formula, space group, method, ΔE_f [eV atom⁻¹]
MgPt3Sn5, "Imm2, no. 44", r²SCAN, -0.57